Relaxed structures from a DFT study of these cases:
- C on O's site with added H near the interface of amorphous HfO2 on amorphous In2O3
- C on O's site near the interface of amorphous HfO2 on amorphous In2O3

They can include metastable forms and reference structures, such as a clean host or a free molecule. Learned potentials proposed many of the starting structures, and made any amorphous part.

A periodic cell (CHHf40In52O157, charge +4, net moment 1 μB), relaxed in r2SCAN:
251
Lattice="11 0 0 0 11 0 0 0 26.2338" pbc="T T T"
O 7.831 3.779 0.035
O 10.917 9.544 0.003
O 9.604 7.156 0.215
Hf 7.765 8.149 0.204
Hf 5.871 5.369 0.341
O 5.896 9.428 0.344
In 1.941 5.665 0.405
O 0.079 4.607 0.471
O 4.106 6.297 0.469
In 9.866 0.284 0.614
O 1.124 0.882 0.59
O 7.782 0.95 0.754
O 2.812 3.684 1.01
In 4.182 8.242 1.111
O 2.773 9.731 1.105
In 5.806 0.327 1.431
In 0.856 2.936 1.441
O 3.875 1.277 1.631
O 6.857 6.965 1.599
O 8.758 9.369 1.65
In 10.843 8.299 1.811
O 10.001 2.01 1.911
O 1.671 7.233 1.921
In 8.028 2.87 2.084
O 5.728 4.537 2.156
In 2.216 0.182 2.47
O 6.216 1.992 2.692
In 4.298 3.061 2.716
O 1.176 4.774 2.99
O 4.423 7.48 3.148
O 0.323 10.186 3.085
O 1.506 1.971 3.341
O 8.412 4.648 3.262
In 7.601 9.208 3.31
In 6.631 5.933 3.432
O 5.742 10.213 3.368
In 2.591 6.359 3.548
In 10.341 5.363 3.727
O 10.206 7.486 3.731
In 10.439 1.396 3.913
O 8.409 1.906 4.132
O 3.623 4.5 4.241
O 7.217 7.612 4.491
In 6.524 0.95 4.58
O 2.843 10.495 4.584
O 4.498 1.986 4.681
In 4.388 8.944 4.659
O 10.555 3.391 4.797
In 1.683 3.596 4.751
In 0.937 9.443 4.952
O 8.003 10.336 5.024
O 2.391 7.871 5.09
In 8.459 3.649 5.422
O 6.545 5.052 5.397
In 9.028 7.589 5.559
O 10.931 0.486 5.736
O 1.305 5.484 5.723
In 4.989 3.688 5.818
O 9.384 5.58 5.837
In 3.422 0.876 6.109
O 6.839 2.482 6.189
O 10.492 8.883 6.432
O 4.764 7.917 6.488
O 5.337 10.806 6.468
O 1.996 2.495 6.565
In 9.196 10.618 6.636
In 2.863 6.544 6.747
In 6.166 6.348 7.046
O 7.76 7.918 7.221
O 4.362 5.105 7.254
In 10.848 5.106 7.265
O 9.67 3.188 7.433
In 0.27 1.767 7.489
O 2.325 10.402 7.522
O 4.344 2.207 7.581
In 6.235 1.38 7.795
In 6.074 9.279 7.812
O 2.147 8.267 8.064
C 2.796 9.372 8.056
O 7.673 10.867 8.165
O 1.831 5.268 8.267
O 10.428 0.067 8.417
In 3.01 3.52 8.501
O 10.483 6.858 8.52
O 7.405 5.177 8.576
In 0.075 8.949 8.567
H 3.742 9.42 8.602
O 5.95 7.487 8.969
In 8.313 7.131 9.137
In 8.638 3.546 9.311
O 1.391 2.202 9.358
O 6.591 2.422 9.583
O 10.458 4.484 9.741
O 9.362 8.961 9.746
O 5.374 10.072 9.797
In 8.88 0.003 9.97
In 0.981 5.994 9.97
In 5.959 4.584 10.059
O 3.993 4.111 10.205
O 1.229 9.697 10.346
In 1.865 0.584 10.609
O 9.32 1.952 10.626
In 5.441 0.939 10.758
O 3.157 7.286 10.946
In 5.285 8.066 10.875
In 0.206 3.069 11.095
O 7.79 7.386 11.142
O 7.71 4.317 11.307
O 3.571 1.272 11.454
O 5.565 6.036 11.55
O 0.257 7.116 11.508
O 1.557 4.737 11.623
In 9.522 8.307 11.854
In 3.594 5.393 11.952
In 1.817 8.486 11.996
O 8.801 10.313 12.022
O 6.725 1.02 12.306
O 0.994 1.515 12.403
In 8.121 2.618 12.436
In 7.427 5.995 12.675
O 5.664 8.76 12.849
O 10.14 3.699 12.86
In 0.007 5.561 13.041
O 4.464 3.788 13.133
In 2.953 2.408 13.181
O 0.086 9.043 13.275
O 9.297 6.841 13.441
O 3.08 9.203 13.437
In 7.031 10.218 13.376
In 10.144 10.866 13.581
O 3.626 6.298 13.932
O 9.182 1.641 14.003
O 7.167 3.455 14.199
O 1.551 3.878 14.182
O 6.391 6.068 14.468
O 3.624 1.086 14.62
Hf 0.014 2.688 14.629
Hf 4.451 8.134 14.574
O 8.777 9.465 14.64
O 0.627 6.39 14.84
In 2.207 10.518 14.776
Hf 5.393 4.258 14.864
O 0.476 0.643 15.027
O 6.866 0.412 15.148
Hf 10.377 8.029 15.2
Hf 2.393 5.564 15.489
O 6.234 8.541 15.454
Hf 7.912 2.231 15.684
O 9.639 3.68 15.675
O 1.163 8.903 15.661
O 3.555 3.92 15.873
O 3.834 9.784 16.015
Hf 4.888 0.661 16.225
O 9.049 6.549 16.189
O 3.38 7.226 16.245
O 5.874 2.63 16.289
Hf 7.035 6.918 16.385
Hf 8.041 10.094 16.534
O 9.172 0.835 16.577
O 0.883 2.511 16.578
O 5.692 5.37 16.7
O 9.902 9.146 16.912
Hf 9.319 4.823 17.316
Hf 2.317 8.612 17.313
O 1.769 5.116 17.358
Hf 0.086 0.903 17.474
O 8.022 3.267 17.515
O 6.258 10.841 17.499
O 3.602 1.198 17.619
O 7.473 8.439 17.635
Hf 2.555 3.192 17.662
O 1.39 10.43 17.902
O 0.747 7.519 18.042
Hf 6.237 4.042 18.055
O 7.611 5.69 18.245
O 4.384 3.489 18.539
O 10.601 4.548 18.753
O 8.54 10.335 18.806
Hf 10.14 8.688 18.933
O 1.473 1.749 18.953
O 10.04 1.667 19.043
O 3.179 9.121 19.129
Hf 6.574 9.738 19.142
Hf 1.236 5.894 19.321
Hf 2.915 0.213 19.401
O 5.81 7.934 19.41
O 2.12 3.96 19.624
O 3.165 6.325 19.554
O 9.018 7.357 19.836
O 4.955 10.782 19.919
Hf 0.215 3.029 20.149
O 6.117 4.535 20.088
Hf 7.138 6.488 20.209
O 10.562 10.068 20.311
Hf 8.942 0.649 20.445
Hf 4.094 3.738 20.526
O 0.458 7.577 20.52
Hf 4.025 7.747 20.482
O 7.215 1.873 20.587
O 3.675 1.768 20.776
O 0.288 5.01 21.15
O 7.213 10.322 21.058
O 8.45 5.213 21.235
O 1.966 10.827 21.224
O 9.582 2.562 21.358
Hf 5.634 0.856 21.527
O 5.47 6.715 21.474
Hf 7.471 3.568 21.834
Hf 9.902 6.615 21.82
Hf 0.887 9.186 21.752
O 1.1 2.557 21.988
O 3.202 4.776 21.977
O 7.82 7.647 21.993
O 2.791 8.175 22.006
O 5.383 2.922 22.142
O 9.325 0.213 22.398
O 10.04 8.602 22.618
O 4.287 10.994 22.741
Hf 2.494 1.152 22.833
Hf 8.078 9.627 22.902
Hf 1.33 4.528 22.988
O 0.741 6.581 23.098
O 6.474 4.871 23.164
Hf 10.245 1.882 23.304
Hf 6.442 6.893 23.341
O 6.813 0.407 23.549
O 8.214 2.868 23.536
Hf 4.465 4.455 23.613
O 6.188 8.922 23.631
O 0.836 0.692 23.842
O 3.035 2.88 23.824
O 1.207 9.138 23.817
O 9.34 6.326 23.868
O 4.53 6.515 23.875
O 10.786 3.752 24.017
Hf 2.646 7.388 23.954
O 2.514 5.283 24.495
Hf 5.066 10.38 24.523
Hf 10.52 7.939 24.649
O 8.641 9.065 24.794
O 3.185 0.489 24.86
O 9.38 1.237 25.046
O 3.576 8.938 24.989
Hf 7.445 1.854 25.111
O 6.926 6.629 25.336
In 9.489 4.866 25.396
O 5.108 3.851 25.456
O 5.537 1.117 25.642
O 1.317 7.397 25.555
Hf 1.797 10.195 25.552
In 3.632 2.273 25.884

A periodic cell (CHHf40In52O157, charge +5), relaxed in r2SCAN:
251
Lattice="11 0 0 0 11 0 0 0 26.2338" pbc="T T T"
O 7.713 3.701 0.029
O 9.482 6.894 0.198
Hf 7.748 8.064 0.245
In 2.041 5.435 0.348
O 5.787 9.354 0.319
O 10.919 4.448 0.372
Hf 5.876 5.248 0.361
O 4.126 6.216 0.361
In 9.753 0.119 0.644
O 1.07 0.795 0.596
O 7.723 0.933 0.737
In 4.114 8.157 1.028
O 2.704 3.53 1.087
O 2.485 9.495 1.164
In 5.845 0.193 1.504
In 0.722 2.802 1.598
O 6.871 6.824 1.572
O 8.547 9.432 1.56
O 3.854 1.134 1.658
In 0.572 8.422 1.743
In 10.06 5.568 1.947
O 9.925 1.737 2.03
O 1.917 6.822 1.977
In 7.984 2.749 2.094
O 5.524 4.537 2.226
In 2.185 0.157 2.5
O 6.15 1.915 2.686
In 4.236 2.958 2.803
O 8.471 4.652 2.926
O 0.573 4.495 2.998
O 10.242 7.363 2.995
O 4.563 7.555 3.092
O 0.469 10.017 3.182
In 6.758 5.846 3.369
O 6.014 10.14 3.445
O 1.398 1.867 3.477
In 7.931 9.121 3.468
In 2.939 6.328 3.644
In 10.249 1.152 4.073
O 8.308 2.08 4.125
O 3.341 4.446 4.388
O 7.885 7.346 4.477
O 3.034 10.443 4.485
In 4.588 8.99 4.638
In 6.55 0.979 4.669
O 4.519 2.082 4.725
In 1.29 3.66 4.788
In 10.186 6.757 4.942
O 8.377 10.563 4.874
O 2.619 7.744 5.245
In 1.222 9.511 5.151
O 6.481 5.007 5.263
O 10.456 2.862 5.434
In 8.457 3.576 5.598
O 10.993 0.181 5.762
O 0.803 5.591 5.819
In 4.937 3.794 5.964
In 3.399 0.968 6.066
O 10.688 8.428 6.056
O 9.028 5.558 6.198
O 5.425 7.959 6.224
O 6.797 2.495 6.299
In 7.13 6.689 6.398
O 5.519 10.918 6.411
O 1.869 2.527 6.602
In 9.312 9.921 6.578
In 2.49 6.433 6.912
In 10.984 1.731 7.303
O 4.184 5.25 7.37
O 7.934 8.465 7.447
O 4.32 2.366 7.52
O 1.688 9.95 7.491
In 10.534 5.031 7.61
O 9.405 3.208 7.746
C 2.739 10.656 7.722
In 5.948 9.311 7.761
In 6.138 1.445 7.959
O 10.021 0.017 8.269
O 1.542 4.981 8.31
In 2.799 3.344 8.505
O 7.311 5.741 8.472
O 10.48 7.018 8.591
O 2.098 7.594 8.702
In 0.332 9.058 8.929
O 3.267 10.776 8.857
O 6.879 10.81 9.009
O 5.187 7.9 9.131
In 5.319 5.631 9.186
In 8.48 7.391 9.209
H 2.912 7.891 9.15
O 6.425 2.974 9.316
O 1.229 2.105 9.372
In 8.324 3.781 9.503
O 10.218 4.679 9.932
In 8.699 0.071 10.046
In 0.977 6.09 9.992
O 9.514 9.105 10.009
O 3.974 4.22 10.096
In 2.117 0.64 10.641
O 9.229 2.012 10.647
O 1.174 9.86 10.701
In 0.139 3.043 11.015
In 5.364 2.822 11.129
O 7.578 7.573 11.108
O 3.11 7.362 11.243
In 5.199 8.104 11.167
O 7.434 4.251 11.427
O 5.456 6.038 11.369
O 3.725 1.535 11.465
O 0.158 7.181 11.538
O 1.515 4.766 11.597
O 6.622 1.412 12.043
In 3.524 5.409 11.994
In 9.346 8.353 12.028
In 1.668 8.506 12.212
O 8.556 10.376 12.187
O 1.049 1.615 12.424
In 8.236 2.696 12.512
In 7.294 5.989 12.559
O 10.162 3.666 12.876
O 4.523 3.732 12.998
In 10.906 5.575 12.977
O 5.604 8.926 12.999
In 6.647 10.687 13.128
In 2.897 2.394 13.248
O 9.141 6.71 13.358
O 10.937 9.001 13.427
O 3.032 9.108 13.608
In 9.909 10.767 13.791
O 9.144 1.641 14.066
O 3.774 6.107 14.063
O 1.541 3.864 14.224
O 7.105 3.489 14.271
O 6.393 6.138 14.444
O 3.629 1.038 14.639
Hf 0.013 2.636 14.629
O 0.644 6.413 14.733
Hf 4.436 8.088 14.75
O 8.749 9.248 14.805
Hf 5.34 4.351 14.854
In 2.188 10.501 14.887
O 0.417 0.573 15.027
O 6.804 0.407 15.104
Hf 10.41 8.023 15.338
Hf 2.327 5.502 15.498
Hf 7.861 2.245 15.719
O 9.629 3.644 15.694
O 6.148 8.491 15.706
O 1.181 8.857 15.735
O 3.538 3.874 15.861
O 3.808 9.752 16.117
Hf 4.862 0.645 16.274
O 5.839 2.603 16.35
O 9.14 6.521 16.257
O 3.309 7.172 16.289
Hf 7.096 6.88 16.395
Hf 8.001 10.058 16.54
O 9.093 0.812 16.564
O 0.844 2.394 16.591
O 5.697 5.367 16.672
O 10.017 9.393 16.995
Hf 9.319 4.757 17.344
O 1.674 5.04 17.343
Hf 2.276 8.537 17.408
Hf 0.02 0.758 17.474
O 6.222 10.749 17.494
O 7.999 3.228 17.557
O 3.593 1.198 17.666
Hf 2.496 3.118 17.674
O 7.707 8.367 17.704
O 1.482 10.417 17.884
Hf 6.19 4.006 18.035
O 0.626 7.468 18.047
O 7.581 5.647 18.233
O 4.325 3.506 18.536
O 10.561 4.455 18.799
Hf 9.974 8.62 18.909
O 8.452 10.338 18.851
O 1.431 1.677 18.969
O 10.009 1.566 19.061
O 3.145 9.069 19.205
Hf 6.527 9.678 19.163
Hf 1.172 5.822 19.335
Hf 2.88 0.156 19.416
O 5.783 7.857 19.369
O 3.089 6.311 19.502
O 2.08 3.897 19.633
O 8.989 7.219 19.89
O 4.939 10.746 19.919
O 6.1 4.434 20.093
Hf 0.182 2.928 20.158
Hf 7.093 6.395 20.212
O 10.509 9.946 20.286
Hf 8.9 0.578 20.47
Hf 4.071 3.654 20.529
Hf 3.982 7.665 20.501
O 7.192 1.793 20.637
O 0.437 7.458 20.557
O 3.634 1.698 20.815
O 7.163 10.231 21.094
O 0.257 4.909 21.181
O 8.405 5.106 21.234
O 1.914 10.739 21.236
O 9.557 2.458 21.402
O 5.429 6.623 21.45
Hf 5.616 0.769 21.56
Hf 0.833 9.082 21.748
Hf 9.863 6.508 21.8
Hf 7.441 3.489 21.868
O 1.078 2.435 21.985
O 3.177 4.692 21.969
O 7.757 7.561 22
O 2.738 8.076 22.034
O 5.361 2.839 22.173
O 9.316 0.085 22.413
O 10.001 8.473 22.625
Hf 2.499 1.071 22.815
O 4.256 10.897 22.752
Hf 8.06 9.5 22.906
Hf 1.319 4.41 22.973
O 6.437 4.798 23.19
O 0.696 6.458 23.172
Hf 10.239 1.73 23.317
Hf 6.37 6.829 23.354
O 6.786 0.358 23.555
O 8.251 2.896 23.624
Hf 4.433 4.366 23.623
O 6.154 8.865 23.638
O 2.995 2.794 23.823
O 9.266 6.18 23.811
O 4.448 6.451 23.808
O 0.841 0.553 23.859
O 1.127 8.99 23.852
O 10.825 3.582 24.016
Hf 2.58 7.3 23.988
O 2.496 5.173 24.495
Hf 5.031 10.297 24.562
Hf 10.465 7.741 24.677
O 8.622 8.898 24.795
O 3.171 0.418 24.879
O 9.338 1.103 25.047
O 3.48 8.878 25.029
Hf 7.388 1.74 25.11
In 9.305 4.57 25.121
O 6.81 6.576 25.332
O 5.024 3.758 25.477
Hf 1.692 10.195 25.47
O 5.5 1.018 25.671
O 1.243 7.224 25.674
In 3.604 2.171 25.936
O 10.86 9.413 26.227

A periodic cell (CHHf40In52O157, charge +5), relaxed in r2SCAN:
251
Lattice="11 0 0 0 11 0 0 0 26.2338" pbc="T T T"
O 7.707 3.695 0.005
O 9.5 6.923 0.232
Hf 7.767 8.069 0.248
In 2.023 5.441 0.342
O 5.798 9.396 0.298
O 10.922 4.466 0.387
Hf 5.835 5.281 0.369
O 4.084 6.246 0.397
In 9.752 0.13 0.638
O 1.072 0.792 0.601
O 7.718 0.944 0.73
In 4.148 8.205 1.01
O 2.697 3.539 1.092
O 2.469 9.479 1.178
In 5.838 0.224 1.494
O 8.56 9.45 1.545
In 0.716 2.802 1.603
O 6.799 6.909 1.593
O 3.848 1.145 1.658
In 0.533 8.448 1.764
O 9.913 1.744 2.021
In 10.128 5.613 1.995
O 1.712 6.735 2.016
In 7.984 2.782 2.072
O 5.535 4.555 2.224
In 2.184 0.162 2.508
O 6.147 1.944 2.67
In 4.224 2.988 2.797
O 8.47 4.697 2.851
O 0.527 4.436 3.03
O 10.18 7.43 3.066
O 4.441 7.607 3.069
O 0.474 10.016 3.208
In 6.786 5.859 3.36
In 7.898 9.132 3.433
O 5.988 10.157 3.428
O 1.38 1.861 3.481
In 2.847 6.367 3.657
In 10.234 1.194 4.071
O 8.303 2.148 4.113
O 3.32 4.477 4.364
O 7.827 7.396 4.494
O 3.028 10.482 4.505
In 6.546 1.02 4.641
In 4.558 9.006 4.626
O 4.514 2.111 4.717
In 1.295 3.664 4.808
O 8.389 10.612 4.785
In 10.181 6.853 5.017
O 6.454 5.033 5.25
In 1.209 9.564 5.182
O 2.558 7.793 5.252
O 10.449 2.891 5.467
In 8.444 3.608 5.613
O 10.965 0.204 5.754
O 0.793 5.643 5.802
In 4.917 3.82 5.952
In 3.432 0.971 6.081
O 8.995 5.594 6.153
O 5.356 7.974 6.232
O 6.79 2.518 6.286
O 10.697 8.499 6.266
In 7.081 6.712 6.398
O 5.546 10.951 6.39
O 1.885 2.498 6.579
In 9.222 10.031 6.555
In 2.467 6.494 6.97
In 10.969 1.766 7.305
O 4.145 5.246 7.377
O 7.89 8.528 7.411
O 4.345 2.371 7.526
O 1.647 10.075 7.534
In 10.507 5.034 7.569
O 9.381 3.269 7.761
In 5.888 9.345 7.752
C 2.766 10.658 7.757
In 6.177 1.469 7.957
O 9.762 0.231 8.172
O 1.485 4.896 8.276
O 7.283 5.732 8.445
In 2.816 3.356 8.476
O 10.253 6.868 8.608
In 0.284 8.757 8.587
O 1.947 7.534 8.681
O 3.314 10.73 8.894
O 6.792 10.81 9.059
In 5.308 5.636 9.179
In 8.333 7.461 9.195
O 5.421 7.873 9.155
O 1.256 2.073 9.336
O 6.479 2.967 9.339
In 8.36 3.821 9.542
O 9.652 9.169 9.931
In 8.648 0.1 10.012
In 1.014 6.065 9.955
O 3.997 4.201 10.098
O 10.254 4.644 10.057
In 2.222 0.67 10.579
O 9.247 2.002 10.673
O 1.175 9.849 10.68
H 0.24 10.049 10.854
In 0.172 3.002 11.011
In 5.413 2.817 11.136
O 7.614 7.614 11.134
In 5.17 8.11 11.162
O 3.15 7.347 11.287
O 5.485 6.043 11.372
O 3.819 1.48 11.487
O 7.453 4.259 11.465
O 0.18 7.171 11.509
O 1.558 4.762 11.601
In 3.561 5.384 11.996
In 9.393 8.338 11.982
O 6.669 1.402 12.054
O 8.595 10.357 12.155
O 1.125 1.548 12.319
In 1.701 8.407 12.263
In 8.27 2.696 12.526
In 7.31 6.015 12.569
O 10.209 3.622 12.909
In 10.912 5.545 12.918
O 4.546 3.707 13.004
O 5.618 8.913 13.003
In 6.675 10.666 13.114
In 2.92 2.36 13.236
O 9.18 6.719 13.359
O 10.963 9.02 13.381
O 3.053 9.107 13.61
In 9.901 10.757 13.806
O 9.152 1.629 14.086
O 3.809 6.081 14.076
O 1.575 3.806 14.231
O 7.12 3.475 14.292
O 6.422 6.127 14.459
O 3.636 1.02 14.647
Hf 0.015 2.636 14.666
O 0.673 6.396 14.675
Hf 4.456 8.077 14.756
O 8.758 9.229 14.787
Hf 5.353 4.34 14.858
In 2.192 10.486 14.892
O 0.435 0.576 14.999
O 6.816 0.384 15.102
Hf 10.406 7.984 15.304
Hf 2.339 5.481 15.489
Hf 7.863 2.224 15.732
O 9.633 3.632 15.721
O 6.165 8.478 15.714
O 1.173 8.83 15.715
O 3.557 3.864 15.875
O 3.815 9.731 16.119
Hf 4.871 0.631 16.275
O 9.152 6.502 16.257
O 3.308 7.158 16.283
O 5.846 2.581 16.361
Hf 7.105 6.861 16.406
Hf 8.008 10.033 16.536
O 9.108 0.785 16.565
O 0.846 2.377 16.616
O 5.706 5.353 16.68
O 10.013 9.345 16.979
O 1.677 5.026 17.335
Hf 9.32 4.744 17.364
Hf 2.274 8.524 17.397
Hf 0.023 0.748 17.492
O 6.234 10.734 17.493
O 8.003 3.209 17.574
O 3.599 1.181 17.666
Hf 2.508 3.106 17.678
O 7.712 8.35 17.712
O 1.488 10.406 17.867
Hf 6.196 3.991 18.045
O 0.637 7.452 18.052
O 7.588 5.635 18.243
O 4.335 3.486 18.544
O 10.571 4.447 18.809
O 8.465 10.325 18.847
Hf 9.978 8.604 18.904
O 1.438 1.658 18.983
O 10.012 1.564 19.064
O 3.138 9.052 19.2
Hf 6.537 9.666 19.163
Hf 1.182 5.813 19.339
Hf 2.886 0.141 19.417
O 5.788 7.846 19.371
O 3.103 6.29 19.512
O 2.088 3.885 19.632
O 8.994 7.211 19.896
O 4.942 10.725 19.92
O 6.102 4.432 20.1
Hf 0.192 2.919 20.165
Hf 7.097 6.39 20.224
O 10.522 9.937 20.274
Hf 8.905 0.57 20.47
Hf 4.075 3.647 20.534
Hf 3.988 7.657 20.501
O 7.195 1.787 20.634
O 0.443 7.446 20.559
O 3.645 1.688 20.811
O 7.172 10.225 21.089
O 0.265 4.902 21.185
O 8.412 5.1 21.243
O 1.92 10.733 21.239
O 9.563 2.45 21.399
O 5.436 6.625 21.464
Hf 5.618 0.763 21.556
Hf 0.84 9.075 21.744
Hf 9.871 6.503 21.808
Hf 7.444 3.482 21.869
O 1.084 2.432 21.991
O 3.181 4.69 21.973
O 7.766 7.554 22.007
O 2.746 8.07 22.035
O 5.365 2.833 22.176
O 9.324 0.08 22.409
O 10.008 8.471 22.624
Hf 2.5 1.065 22.821
O 4.257 10.896 22.75
Hf 8.063 9.499 22.907
Hf 1.322 4.408 22.978
O 6.442 4.793 23.196
O 0.699 6.457 23.172
Hf 10.241 1.73 23.317
Hf 6.382 6.825 23.367
O 6.787 0.353 23.548
O 8.26 2.886 23.613
Hf 4.437 4.365 23.625
O 6.157 8.861 23.638
O 2.998 2.792 23.827
O 9.273 6.184 23.831
O 4.461 6.447 23.832
O 1.136 8.995 23.847
O 0.844 0.555 23.866
O 10.827 3.583 24.023
Hf 2.59 7.302 23.99
O 2.499 5.176 24.494
Hf 5.043 10.31 24.558
Hf 10.477 7.748 24.678
O 8.625 8.898 24.791
O 3.174 0.414 24.883
O 9.34 1.102 25.042
O 3.49 8.88 25.035
Hf 7.392 1.751 25.107
In 9.315 4.575 25.144
O 6.821 6.576 25.349
O 4.996 3.791 25.496
Hf 1.698 10.189 25.477
O 5.496 1.05 25.653
O 1.255 7.237 25.661
In 3.592 2.178 25.938
O 10.86 9.42 26.224

A periodic cell (CHHf40In52O157, charge +5), relaxed in r2SCAN:
251
Lattice="11 0 0 0 11 0 0 0 26.2338" pbc="T T T"
O 7.72 3.719 0.023
O 10.86 9.448 0.006
O 9.495 6.958 0.233
Hf 5.873 5.286 0.349
O 4.133 6.261 0.333
Hf 7.758 8.099 0.272
O 5.776 9.373 0.328
O 10.908 4.495 0.353
In 2.05 5.485 0.356
In 9.749 0.131 0.648
O 1.099 0.833 0.579
O 7.726 0.94 0.73
O 2.717 3.573 1.06
In 4.109 8.172 1.069
O 2.492 9.525 1.159
In 5.82 0.238 1.465
In 0.749 2.844 1.534
O 3.851 1.185 1.641
O 6.876 6.843 1.573
O 8.515 9.46 1.647
In 0.573 8.443 1.743
In 10.042 5.588 1.947
O 9.956 1.8 1.968
In 8.018 2.784 2.042
O 1.991 6.892 1.979
O 5.487 4.612 2.219
In 2.191 0.187 2.47
O 6.14 2.029 2.593
In 4.194 3.034 2.761
O 0.602 4.526 2.944
O 8.463 4.661 2.959
O 10.3 7.356 3.01
O 4.588 7.563 3.139
O 0.448 10.077 3.158
In 6.734 5.882 3.374
O 5.899 10.236 3.426
O 1.439 1.922 3.461
In 7.796 9.198 3.535
In 2.915 6.373 3.694
In 10.367 1.27 4.003
O 8.355 2.007 4.068
O 3.339 4.467 4.372
In 6.489 1.139 4.513
O 7.857 7.382 4.476
O 2.985 10.475 4.47
O 4.497 2.097 4.682
In 4.515 8.993 4.685
In 1.276 3.761 4.779
In 10.155 6.796 4.959
In 1.158 9.548 5.145
O 7.901 10.46 5.199
O 6.463 5.013 5.259
O 2.599 7.803 5.262
O 10.452 2.932 5.392
In 8.443 3.58 5.552
O 10.855 0.205 5.709
O 0.81 5.659 5.794
In 3.257 1.05 5.981
In 4.901 3.827 5.956
H 6.506 10.49 6.025
O 10.625 8.481 6.057
O 6.771 2.473 6.232
O 9.004 5.556 6.159
O 5.393 7.981 6.274
In 7.113 6.693 6.413
O 5.62 10.784 6.419
O 1.825 2.542 6.555
In 9.25 9.942 6.657
In 2.457 6.522 7.012
In 10.936 1.756 7.292
O 4.149 5.23 7.391
O 1.661 10.025 7.45
O 4.315 2.321 7.461
O 7.885 8.438 7.497
In 10.507 5.035 7.6
O 9.361 3.216 7.704
C 2.76 10.667 7.652
In 5.904 9.216 7.931
In 6.159 1.474 7.954
O 9.961 0.104 8.252
O 1.508 4.901 8.267
In 2.815 3.336 8.49
O 7.298 5.689 8.463
O 10.38 6.936 8.563
O 2.008 7.57 8.725
O 3.326 10.757 8.771
In 0.419 8.929 8.917
O 6.868 10.823 8.987
In 5.324 5.578 9.219
In 8.454 7.348 9.233
O 5.298 7.787 9.24
O 1.248 2.078 9.334
O 6.422 2.983 9.316
In 8.339 3.781 9.511
O 10.239 4.637 9.939
In 1.05 6.088 9.947
O 9.549 9.094 9.946
In 8.722 0.054 10.037
O 3.978 4.168 10.108
In 2.137 0.61 10.588
O 9.235 1.999 10.64
O 1.169 9.858 10.695
In 0.158 3.022 10.998
In 5.375 2.781 11.144
O 7.617 7.541 11.146
In 5.139 8.025 11.252
O 3.741 1.479 11.449
O 7.464 4.236 11.437
O 5.475 5.969 11.426
O 3.121 7.287 11.356
O 0.173 7.165 11.498
O 1.529 4.742 11.575
O 6.644 1.374 12.035
In 3.531 5.342 12.035
In 9.394 8.343 11.987
In 1.681 8.5 12.187
O 8.583 10.357 12.161
O 1.053 1.588 12.397
In 8.254 2.671 12.507
In 7.346 5.969 12.586
O 10.178 3.653 12.879
In 10.936 5.563 12.934
O 4.524 3.668 13.015
O 5.616 8.897 13.042
In 6.683 10.647 13.126
In 2.895 2.334 13.231
O 9.202 6.731 13.386
O 10.958 8.996 13.406
O 3.034 9.085 13.616
In 9.933 10.758 13.769
O 9.154 1.621 14.064
O 3.851 6.048 14.121
O 1.569 3.835 14.217
O 7.099 3.449 14.262
O 6.482 6.083 14.483
O 3.623 1.006 14.644
Hf 0.021 2.634 14.621
O 0.672 6.389 14.707
Hf 4.428 8.088 14.783
O 8.744 9.249 14.775
Hf 5.346 4.337 14.861
In 2.178 10.47 14.891
O 0.424 0.569 15.025
O 6.804 0.389 15.099
Hf 10.396 7.983 15.286
Hf 2.337 5.478 15.505
Hf 7.865 2.227 15.713
O 9.633 3.628 15.692
O 6.149 8.461 15.734
O 1.163 8.824 15.731
O 3.542 3.848 15.887
O 3.805 9.732 16.126
Hf 4.863 0.635 16.268
O 9.152 6.504 16.264
O 3.289 7.161 16.302
O 5.844 2.584 16.357
Hf 7.101 6.85 16.408
Hf 8.006 10.039 16.523
O 9.094 0.794 16.564
O 0.844 2.393 16.596
O 5.688 5.35 16.689
O 10.009 9.365 16.965
Hf 9.331 4.738 17.343
O 1.671 5.032 17.349
Hf 2.25 8.522 17.411
Hf 0.021 0.757 17.464
O 6.221 10.726 17.483
O 8.005 3.215 17.553
O 3.597 1.185 17.667
Hf 2.503 3.109 17.674
O 7.734 8.353 17.719
O 1.483 10.415 17.866
Hf 6.196 3.987 18.041
O 0.617 7.46 18.076
O 7.589 5.629 18.238
O 4.332 3.486 18.547
O 10.564 4.447 18.811
O 8.451 10.339 18.843
Hf 9.938 8.613 18.878
O 1.434 1.666 18.972
O 10.012 1.562 19.058
O 3.13 9.058 19.209
Hf 6.529 9.671 19.155
Hf 1.171 5.816 19.35
Hf 2.878 0.146 19.407
O 5.784 7.849 19.363
O 3.094 6.296 19.516
O 2.083 3.888 19.64
O 8.999 7.201 19.896
O 4.939 10.738 19.912
O 6.105 4.43 20.1
Hf 0.188 2.921 20.157
Hf 7.098 6.391 20.21
O 10.503 9.925 20.268
Hf 8.905 0.573 20.461
Hf 4.069 3.654 20.531
Hf 3.984 7.66 20.501
O 7.195 1.793 20.631
O 0.451 7.434 20.59
O 3.639 1.693 20.817
O 7.166 10.231 21.089
O 0.258 4.9 21.195
O 8.405 5.106 21.247
O 1.912 10.739 21.235
O 9.559 2.454 21.4
Hf 5.617 0.768 21.545
O 5.438 6.625 21.452
Hf 0.827 9.08 21.738
Hf 9.868 6.507 21.805
Hf 7.439 3.489 21.862
O 1.081 2.43 21.988
O 3.178 4.698 21.974
O 7.763 7.566 22
O 2.742 8.077 22.039
O 5.364 2.841 22.175
O 9.329 0.08 22.404
O 10 8.474 22.631
O 4.266 10.897 22.746
Hf 2.507 1.071 22.803
Hf 8.065 9.503 22.904
Hf 1.326 4.412 22.981
O 6.444 4.802 23.202
O 0.69 6.452 23.197
Hf 10.252 1.725 23.305
Hf 6.382 6.834 23.356
O 6.802 0.362 23.55
O 8.26 2.905 23.622
Hf 4.439 4.379 23.621
O 6.158 8.871 23.632
O 2.994 2.804 23.82
O 9.258 6.194 23.829
O 4.457 6.46 23.806
O 1.12 8.992 23.849
O 0.851 0.551 23.854
O 10.837 3.57 24.021
Hf 2.584 7.309 23.987
O 2.501 5.186 24.503
Hf 5.029 10.293 24.556
Hf 10.461 7.752 24.684
O 8.623 8.925 24.808
O 3.177 0.425 24.867
O 9.346 1.105 25.04
O 3.476 8.894 25.018
Hf 7.397 1.733 25.085
In 9.305 4.556 25.094
O 6.824 6.617 25.34
O 5.023 3.781 25.48
Hf 1.697 10.204 25.454
O 5.502 1.033 25.649
O 1.243 7.259 25.689
In 3.603 2.19 25.908
